{"formula": "GeSiCSn(11-20) slab", "sg": "R3m", "case": "5.6 Å thick", "xc": "DFT (PBEsol)", "work function Φ [eV]": 4.84}
{"formula": "VFeBr6", "sg": "R3", "case": "2D slab, 1-layer-thick film", "xc": "WC", "remark": "not the ground state", "calculated bandgap energy [eV]": 0.00}
{"formula": "AlBSb2", "sg": "R3m", "xc": "SCAN", "density of states N(E) averaged over approximately EF ± 0.4 eV [states/eV per atom]": 0.050}
{"formula": "Zr8N5", "sg": "P-4m2", "xc": "r2SCAN+rVV10", "density of states N(E) averaged over approximately EF ± 0.4 eV [states/eV per atom]": 0.457}
{"formula": "B2PN", "sg": "P-4m2", "case": "Se substituting for P, 1 in 8", "xc": "MACE-MPA-0 (machine-learned potential)", "remark": "doubtful: it relaxed to a cell whose proportions differ from the given one's by over 8%", "substitution energy [eV]": 0.97}
{"formula": "In4P2AsSb", "sg": "R3m", "case": "germanium dopant on an indium site (next to 3 P and 1 Sb), site fraction 1/16", "xc": "MACE-MPA-0 (machine-learned potential)", "substitution energy [eV]": 1.05}
{"formula": "double perovskite Ba2ScNbO6", "sg": "Fm-3m", "case": "Hf substituting for Nb, 1 in 4", "xc": "PW91", "remark": "doubtful", "M_tot per cell [Bohr magnetons]": 0.307, "maximum local spin moment [Bohr magnetons]": 0.017}
{"formula": "γ-titanium aluminide", "sg": "P4/mmm", "xc": "DFT (PBE)", "a-axis length [Å]": 2.826, "c-axis length [Å]": 4.065, "experimental value": "TiAl (tetragonal P4/mmm): a = 2.826, c = 4.074 Å (phase in multiphase Dy-doped Ti-Al alloy, XRD Rietveld refinement)"}
{"formula": "CdCl2", "case": "neutral Cl vacancy in a sheet, under +0.8% of biaxial strain in its plane, 36-atom cell", "xc": "DFT (PBEsol)", "remark": "doubtful", "ionization potential [eV]": 5.12}
{"formula": "GeSi3", "sg": "Pmma", "case": "neutral germanium interstitial, 32-site supercell", "xc": "mBJ", "calculated widest DOS gap near the Fermi level EF [eV]": 0.770, "calculated energy of the lowest unoccupied state relative to the highest occupied state [eV]": 0.000}
{"formula": "B1 sodium fluoride(001) slab", "case": "13.9 Å thick", "xc": "DFT (PBEsol)", "ionization potential [eV]": 6.82}
{"formula": "B2 nickel monoaluminide", "case": "cobalt dopant on a nickel site, site fraction 1/16", "xc": "PET-OMat-S (machine-learned potential)", "substitution energy [eV]": 0.21}